Simulation summary

Formula, System, Method, Remark, Reaction energy of ligand uptake [eV]
bare (-111) surface of monoclinic ZrO₂, "reaction Zr(CH3COO)3* + CH3COOH(g) → Zr(CH3COO)4* + H* (on O) at a top Zr atom (originally bonded to 6 O), 1.33 nm^2 surface supercell", RPBE//r2SCAN+rVV10, not checked against measurements; a state may be metastable, 0.78
adsorbate-free α-Al₂O₃(0001), "reaction AlCl3(NMe3)* + NMe3(g) → AlCl3(NMe3)2* at a top Al atom (originally bonded to 3 O), 1.37 nm^2 surface supercell", ωB97M-V//r2SCAN+rVV10, not checked against measurements; a state may be metastable, -0.33